Computed values

Within DFT (r2SCAN), a freestanding [2-1-10]-oriented nanowire, 1.21 nm in diameter, of WC in P-6m2, no. 187 (32 atoms per unit cell, composition W16C16) (remark: magnetic here, unlike the bulk, perhaps spuriously; functionals differ widely on its moments; its moments gain little, and may vanish with more k-points) is found to have a max. site magnetic moment of 0.28 μB, an algebraically smallest magnetic moment on any atom (largest moment defined as positive) of -0.02 μB and a signed sum of atomic magnetic moments in the 32-atom cell of 0.75 μB.

Within RPBE on rescaled r2SCAN geometries, a freestanding [100]-oriented nanowire, 0.85 nm in diameter, of AlTi in P4/mmm, no. 123 (indices of the four-atom cell, 14 atoms per repeat, as Al7Ti7) (remark: another spin state competes) is found to have a max. site magnetic moment of 1.30 μB, an algebraically smallest magnetic moment on any atom (largest moment defined as positive) of -0.20 μB and a signed sum of atomic magnetic moments in the 14-atom cell of 4.79 μB.

Within PBEsol on rescaled r2SCAN geometries, a free-standing 0.62 nm thick (110) film of CoSi in P213 (12 atomic layers, both faces Si-terminated and cut 0.58 Å above the next Co/Si layer) (remark: functionals differ widely on its moments) is found to have a max. site magnetic moment of 0.30 μB, an algebraically smallest magnetic moment on any atom (largest moment defined as positive) of 0.00 μB and a signed sum of atomic magnetic moments in the 16-atom cell of 1.16 μB.

A free-standing (100) nanofilm (thickness 1.11 nm) of W in Im-3m, no. 229 (7-layer slab) was studied in DFT (r2SCAN) (remark: the relaxation wasn't fully converged; magnetic here, unlike the bulk, perhaps spuriously; functionals differ widely on its moments), where its max. site magnetic moment equals 0.43 μB, its algebraically smallest magnetic moment on any atom (largest moment defined as positive) equals -0.08 μB and its signed sum of atomic magnetic moments in the 7-atom cell equals 0.80 μB.

Within PBEsol on rescaled r2SCAN geometries, a free-standing 0.75 nm diameter [010] nanowire of RhSi in Pnma (10 atoms per repeat, as Rh5Si5) (remark: functionals differ widely on its moments; its moments gain little, and may vanish with more k-points) is found to have a max. site magnetic moment of 0.00 μB.

A free-standing (100) nanofilm (thickness 1.02 nm) of RuSi in Pm-3m, no. 221 (7-layer slab, Si-terminated on both sides) was studied in RPBE on rescaled r2SCAN geometries (remark: functionals differ widely on its moments), where its max. site magnetic moment equals 0.00 μB.

Within RPBE on rescaled r2SCAN geometries, a freestanding [0001]-oriented nanowire, 1 nm in diameter, of Os in P6_3/mmc, no. 194 (24 atoms/cell) (remark: functionals differ widely on its moments) is found to have a max. site magnetic moment of 0.00 μB.

A free-standing (10-10) nanofilm (thickness 1.06 nm) of Co in P6_3/mmc, no. 194 (10 atomic planes, both surfaces ending in Co 0.71 Å above the adjacent plane as cut) was studied in r2SCAN on rescaled PBEsol geometries, where its max. site magnetic moment equals 1.97 μB, its algebraically smallest magnetic moment on any atom (largest moment defined as positive) equals 1.80 μB and its signed sum of atomic magnetic moments in the 10-atom cell equals 18.48 μB.

A free-standing (100) nanofilm (thickness 1.84 nm) of AlCo in Pm-3m, no. 221 (13-layer slab, Al-terminated on both sides) was studied in RPBE on rescaled PBEsol geometries, where its max. site magnetic moment equals 0.62 μB, its algebraically smallest magnetic moment on any atom (largest moment defined as positive) equals -0.01 μB and its signed sum of atomic magnetic moments in the 13-atom cell equals 1.74 μB.

Within RPBE on rescaled r2SCAN geometries, a free-standing (110) nanofilm (thickness 2.95 nm) of AlRu in Pm-3m, no. 221 (14 atomic planes, ordered array of 7.9 N adatoms per nm² on the upper surface) (remark: functionals differ widely on its moments) is found to have a max. site magnetic moment of 0.00 μB.

A freestanding [110]-oriented nanowire, 0.79 nm in diameter, of Mo in Im-3m, no. 229 (14 atoms/cell) was studied in DFT (r2SCAN) (remark: magnetic here, unlike the bulk, perhaps spuriously), where its max. site magnetic moment equals 0.31 μB, its algebraically smallest magnetic moment on any atom (largest moment defined as positive) equals -0.04 μB and its signed sum of atomic magnetic moments in the 14-atom cell equals 2.28 μB.

A free-standing (0001) nanofilm (thickness 2.16 nm) of TaN in P-6m2, no. 187 (15-layer slab, Ta-terminated on both sides) was studied in DFT (r2SCAN) (remark: magnetic here, unlike the bulk, perhaps spuriously; functionals differ widely on its moments; another spin state competes), where its max. site magnetic moment equals 0.21 μB, its algebraically smallest magnetic moment on any atom (largest moment defined as positive) equals 0.00 μB and its signed sum of atomic magnetic moments in the 15-atom cell equals 0.44 μB.

Within RPBE on rescaled r2SCAN geometries, a free-standing 1.65 nm diameter [100] nanowire of WSi2 in I4/mmm (51 atoms per repeat, as W17Si34) (remark: functionals differ widely on its moments) is found to have a max. site magnetic moment of 0.09 μB, an algebraically smallest magnetic moment on any atom (largest moment defined as positive) of 0.00 μB and a signed sum of atomic magnetic moments in the 51-atom cell of 0.20 μB.

Within PBEsol on rescaled r2SCAN geometries, a freestanding [2-1-10]-oriented nanowire, 0.8 nm in diameter, of Ru in P6_3/mmc, no. 194 (10 atoms/cell) (remark: functionals differ widely on its moments) is found to have a max. site magnetic moment of 0.00 μB.

Within PBEsol on rescaled r2SCAN geometries, a free-standing (100) nanofilm (thickness 0.76 nm) of Rh in Fm-3m, no. 225 (4 atomic planes, ordered array of 6.9 F adatoms per nm² on the upper surface) (remark: functionals differ widely on its moments) is found to have a max. site magnetic moment of 0.00 μB.

Within RPBE on rescaled r2SCAN geometries, a freestanding [110]-oriented nanowire, 0.63 nm in diameter, of Ta in Im-3m, no. 229 (8 atoms/cell) (remark: functionals differ widely on its moments; its moments gain little, and may vanish with more k-points) is found to have a max. site magnetic moment of 0.00 μB.